compound	system	theory	computed minimum direct band gap [eV]
indium(II) sulfide	atomically thin sheet	PBE+SOC	2.114